With HISS, we obtain for the near-interface C_Si centre for SiO2 on the polar faces of 4H-SiC, interface model 3 (1.6 Å from the SiO2/4H-SiC(000-1) interface (C face, interface 2), on the SiC side, site bonded to 4 C) (remark: one site in one model; the same calculation in HSE06 missed its lab check) an ε(+2/0) − E_VBM, 4H-SiC of 0.33 eV.